DFT results

beta-Si3N4 [P63/m], B on Si's site next to P on Si's site, charge -1, spin 1/2, about C1 symmetry, nucleus: N with 1 P at 1.72 Å and 2 Si at 1.74 to 1.75 Å, 1.72 Å from the atom with the most spin by PBEsol on HSE06 geometries (remark: this charge is never the stable one) → ¹⁴N isotropic hyperfine coupling constant 24.1 MHz, ¹⁴N anisotropic hyperfine constant b (A∥ = a + 2b) 2.87 MHz, ¹⁴N quadrupole coupling constant e²qQ/h -2.96 MHz, ∫(ρ↑ − ρ↓) dV over the atom's Voronoi cell 0.073 electrons